When YPdPtIn (space group P-3m1) is calculated with r²SCAN, the compression modulus is 120 GPa. We ran r²SCAN on NaGeAsO₅ (space group C2/c) and found that its splitting of the top two valence bands is 0.21 eV.